DFT-PBE predicts that Pd5IrGeSi2 in Amm2 has a volume per atom of 14.9 A^3/atom. SevenNet-l3i5 (machine-learned potential) predicts that CCa2O6Si in R32 (remark: without LO-TO splitting) has a top zone-centre optical mode of 1330 cm⁻¹. r²SCAN+SOC gives Ag17La2 in R-3m (cell parameters taken from La2Zn17) an electronic density of states near the Fermi level (within about 0.4 eV) of 0.415 states/eV per atom. DFT-PBE predicts that KBiTe2 in R-3m (+0.8% biaxial strain in the (0001) plane) has a unit-cell edge length a of 4.634 Å, a cell length c of 24.78 Å, a ρ of 5.442 g/cm3, an average nearest-neighbor distance of 3.291 Å, a distance from bismuth to the closest atom in its first coordination shell of 3.194 Å and a maximum distance from Bi to its first-shell neighbors of 3.194 Å. DFT-PBEsol gives GeN4Si2 in P21/m (biaxially strained by +1.5% in the (001) plane) an electron effective mass m* of 0.41 m₀. DFT-PBEsol gives TbInAs in P-6m2 an electronic density of states near the Fermi level (within about 0.2 eV) of 3.046 states/eV per atom, a mean carrier speed at the Fermi energy of 0.979 10⁵ m/s, a spin polarization near the Fermi level of -83.20 % and a highest spin magnetic moment among all atomic sites of 5.606 μ_B. DFT-HSE06 gives Ba3In2O6 in I4/mmm (under uniaxial strain of +2.4% in the [001] direction, other dimensions fixed) a calculated lowest direct band-gap energy E_dir of 2.899 eV. DFT-PBEsol predicts that CuPt-ordered AsGa2Sb (biaxially strained by -0.75% in the (0001) plane) has a volume per atom of 25.3 A^3/atom. rev-vdW-DF2 gives MoTe4W in P-6m2 a volume per atom of 25.4 A^3/atom. GFN1-xTB (tight binding) gives C2Ge2Si3Sn in Cm (biaxially strained by -1% in the (001) plane) an electronic density of states near the Fermi level (within about 0.2 eV) of 0.051 states/eV per atom, an E_strain of 1.990 meV atom⁻¹ and a mean biaxial stress (tension positive) of -1.784 GPa. DFT-PBE predicts that GeIr4Si in P-6m2 has a ρ of 16.81 g/cm3, an average nearest-neighbor distance of 2.534 Å, a unit-cell edge length a of 4.229 Å, a cell length c of 5.544 Å and a mean first-shell distance at the Ir site of 2.739 Å. DFT-PBEsol gives HgSe2Zn in P3m1 (remark: doubtful) a stiffness matrix element C44 of 16.59 GPa, a Poisson's ratio (Hill) of 0.355, a speed of sound (longitudinal, polycrystalline) of 3.411 km/s, a polycrystalline transverse sound velocity of 1.619 km/s and a Debye temperature from elastic wave velocities of 184.2 K. DFT-r2SCAN gives O6Si2Ti in C222 (biaxially strained by -0.75% in the (001) plane) a volume per atom of 15.5 A^3/atom. PBE0@PBE gives Ge4S2SeTe in Pm (biaxially strained by +2% in the (001) plane, cell otherwise fixed) a calculated lowest direct band-gap energy E_dir of 1.892 eV. DFT-PBEsol predicts that CoNiPt2Si4 in Pm has an electronic density of states near the Fermi level (within about 0.2 eV) of 0.265 states/eV per atom. DFT-PBEsol predicts that LaLuO3 in R-3c has a calculated E_gap of 3.82 eV. In experiments on LaLuO3 (perovskite, Pnma), the optical gap is 5.6 eV.